Simulation summary

Q: What does PW6B95-D3(BJ)//ωB97X-D3(BJ) give for the exchange reaction In(CH₃)₃(g) + SiCl(CH₃)₃(g) → In(CH₃)₂Cl(g) + Si(CH₃)₄(g) (remark: not checked against measurements)?
A: The activation enthalpy at 298 K (from separated reactants, singlet path) is 116.6 kJ/mol.

Task: estimate the r2SCAN-D4//ωB97X-D3(BJ) result for the gas-phase ligand exchange Ni(CH2CHCH2)Cp + In(CH3)3 → Ni(CH3)Cp + In(CH2CHCH2)(CH3)2 (remark: not checked against measurements; the saddle lies below the separated products; part of the path wasn't followed, so the barrier may be higher).
Answer: activation enthalpy at 298 K (from separated reactants, singlet path) 69.9 kJ/mol

Task: estimate the r2SCAN-D4//ωB97X-D3(BJ) result for the gas-phase protolysis MoOCl3 + (CH3)2NNH2 → MoO(CH3N(CH3)NH)Cl2 + HCl (remark: the same calculation in ωB97M-V missed its lab check on activation energies).
Answer: activation enthalpy at 298 K (from separated reactants, doublet path) -32.2 kJ/mol

Task: estimate the CCSD(T)//ωB97X-D3(BJ) result for gas-phase silyl group transfer between NiCl₂ and SiHCl₃ producing Ni(SiCl₃)Cl and HCl (remark: not checked against measurements; its basis overbinds saddles with such heavy atoms, so the barrier is probably too low).
Answer: activation enthalpy at 298 K (from separated reactants, triplet path) 113.9 kJ/mol

Task: estimate the r2SCAN-D4//ωB97X-D3(BJ) result for the bimolecular oxidative-addition reaction between Ru(CO)₄(g) and H₂S(g) producing RuH(SH)(CO)₄(g) (remark: the same calculation in ωB97M-V missed its lab check on activation energies).
Answer: activation enthalpy at 298 K (from separated reactants, singlet path) -39.0 kJ/mol

Q: What does CCSD(T)//ωB97X-D3(BJ) give for the gas-phase conversion of NiCl₂ to NiBrCl via protonolysis by HBr with release of HCl (remark: the same calculation in ωB97M-V missed its lab check on activation energies; the saddle lies below the separated products; a large T1 diagnostic; its basis overbinds saddles with such heavy atoms, so the barrier is probably too low)?
A: The activation enthalpy at 298 K (from separated reactants, triplet path) is -16.7 kJ/mol.

Task: estimate the PW6B95-D3(BJ)//ωB97X-D3(BJ) result for gas-phase abstraction from Al(C₂H₅)₃ by atomic hydrogen to form Al(C₂H₄)(C₂H₅)₂ and H₂ (remark: the same calculation in ωB97M-V missed its lab check on activation energies).
Answer: activation enthalpy at 298 K (from separated reactants, doublet path) -14.1 kJ/mol

Task: estimate the r2SCAN-D4//ωB97X-D3(BJ) result for the gas-phase conversion of MoCl₄ to Mo(OOH)Cl₃ via protonolysis by H₂O₂ with release of HCl (remark: the same calculation in ωB97M-V missed its lab check on activation energies; the saddle lies below the separated products).
Answer: activation enthalpy at 298 K (from separated reactants, triplet path) -13.9 kJ/mol

Q: What does PW6B95-D3(BJ)//ωB97X-D3(BJ) (ωB97X-V for some structures) give for the gas-phase conversion of WH₂(O)F₂ to WH₃(O)F via protonolysis by H₂ with release of HF (remark: the same calculation in ωB97M-V missed its lab check on activation energies)?
A: The activation enthalpy at 298 K (from separated reactants, singlet path) is 112.0 kJ/mol.

Q: What does ωB97M-V//ωB97X-D3(BJ) give for the abstraction MoCl₄(g) + GeH₃(g) → MoCl₃(g) + GeH₃Cl(g) (remark: this method missed its lab check on activation energies)?
A: The activation enthalpy at 298 K (from separated reactants, quartet path) is -30.7 kJ/mol.

Task: estimate the PW6B95-D3(BJ)//ωB97X-D3(BJ) result for the bimolecular oxidative-addition reaction between Co(CH₂CHCH₂)(CO)₂(g) and CH₄(g) producing CoH(CH₂CHCH₂)(CH₃)(CO)₂(g) (remark: the same calculation in ωB97M-V missed its lab check on activation energies).
Answer: activation enthalpy at 298 K (from separated reactants, singlet path) 136.8 kJ/mol

Q: What does PBE0-D3(BJ)//ωB97X-D3(BJ) give for the gas-phase ligand exchange Nb(C2H5)F4 + Zn(C2H5)2 → Nb(C2H5)2F3 + Zn(C2H5)F (remark: not checked against measurements; the saddle lies below the separated products)?
A: The activation enthalpy at 298 K (from separated reactants, singlet path) is -5.6 kJ/mol.

Q: What does PW6B95-D3(BJ)//ωB97X-D3(BJ) give for the gas-phase conversion of WO(CH₃O)Cl₃ to WO(CH₃O)₂Cl₂ via protonolysis by CH₃OH with release of HCl (remark: the same calculation in ωB97M-V missed its lab check on activation energies)?
A: The activation enthalpy at 298 K (from separated reactants, singlet path) is -7.6 kJ/mol.

Task: estimate the r2SCAN-D4//ωB97X-D3(BJ) result for the gas-phase insertion TaH3Cp2 + SiHCl → TaH2(SiH2Cl)Cp2 (remark: the same calculation in ωB97M-V missed its lab check on activation energies).
Answer: activation enthalpy at 298 K (from separated reactants, singlet path) -103.8 kJ/mol

Q: What does PW6B95-D3(BJ)//ωB97X-D3(BJ) give for the gas-phase conversion of GeHI₃ to GeI₄ via protonolysis by HI with release of H₂ (remark: the same calculation in ωB97M-V missed its lab check on activation energies)?
A: The activation enthalpy at 298 K (from separated reactants, singlet path) is 160.2 kJ/mol.

Task: estimate the CCSD(T)//ωB97X-D3(BJ) result for the bimolecular oxidative-addition reaction between Pt(CH₃)₂(g) and H₂S(g) producing PtH(CH₃)₂(SH)(g) (remark: the same calculation in ωB97M-V missed its lab check on activation energies; its basis overbinds saddles with such heavy atoms, so the barrier is probably too low).
Answer: activation enthalpy at 298 K (from separated reactants, singlet path) -46.0 kJ/mol

Q: What does PBE0-D3(BJ)//ωB97X-D3(BJ) give for Sb(N(CH₃)₂)3 + N₂H₄ → Sb(N(CH₃)₂)2(NH₂NH) + HN(CH₃)₂ (gas phase) (remark: the same calculation in ωB97M-V missed its lab check on activation energies; part of the path wasn't followed, so the barrier may be higher)?
A: The activation enthalpy at 298 K (from separated reactants, singlet path) is 51.0 kJ/mol.

Q: What does PBE0-D3(BJ)//ωB97X-D3(BJ) give for the gas-phase conversion of TaF₃I₂ to TaF₂I₃ via protonolysis by HI with release of HF (remark: the same calculation in ωB97M-V missed its lab check on activation energies; the saddle lies below the separated products)?
A: The activation enthalpy at 298 K (from separated reactants, singlet path) is 29.4 kJ/mol.

Q: What does r2SCAN-D4//ωB97X-D3(BJ) give for the gas-phase silylation Ru(Me-amd)2(CO)2 + SiH2Cl2 → Ru(Me-amd)(SiHCl2)(CO)2 + HMe-amd (HMe-amd: N,N'-dimethylacetamidine, Me-amd: N,N'-dimethylacetamidinate) (remark: not checked against measurements; part of the path wasn't followed, so the barrier may be higher)?
A: The activation enthalpy at 298 K (from separated reactants, singlet path) is 41.0 kJ/mol.

Q: What does PW6B95-D3(BJ)//ωB97X-D3(BJ) give for the gas-phase protolysis RhCl3 + PH3 → Rh(PH2)Cl2 + HCl (remark: the same calculation in ωB97M-V missed its lab check on activation energies; the saddle lies below the separated products; a ground state's spin is unsure)?
A: The activation enthalpy at 298 K (from separated reactants, singlet path) is -84.6 kJ/mol.

Task: estimate the r2SCAN-D4//ωB97X-D3(BJ) result for the exchange reaction TaHF₄(g) + SiH₄(g) → TaH₂F₃(g) + SiH₃F(g) (remark: not checked against measurements).
Answer: activation enthalpy at 298 K (from separated reactants, singlet path) 77.4 kJ/mol

Task: estimate the PW6B95-D3(BJ)//ωB97X-D3(BJ) result for the gas-phase reaction between Si(CH₃)₄ and SiHCl yielding the insertion product CH₃SiHClSi(CH₃)₂CH₃ (remark: the same calculation in ωB97M-V missed its lab check on activation energies).
Answer: activation enthalpy at 298 K (from separated reactants, singlet path) 55.4 kJ/mol

Q: What does ωB97M-V//ωB97X-D3(BJ) give for Sb(N(CH₃)₂)3 + BH₃ → SbH(N(CH₃)₂)2 + BH₂N(CH₃)₂ (gas phase) (remark: not checked against measurements)?
A: The activation enthalpy at 298 K (from separated reactants, singlet path) is -101.9 kJ/mol.

Task: estimate the PW6B95-D3(BJ)//ωB97X-D3(BJ) result for the gas-phase protolysis NbF5 + CH3SH → Nb(CH3S)F4 + HF (remark: the same calculation in ωB97M-V missed its lab check on activation energies; the saddle lies below the separated products).
Answer: activation enthalpy at 298 K (from separated reactants, singlet path) 31.7 kJ/mol